When ordered Mg₀.₂Hg₀.₄Zn₀.₄O (C2/m) is calculated with PBE, the formation energy is -1.0 eV/atom.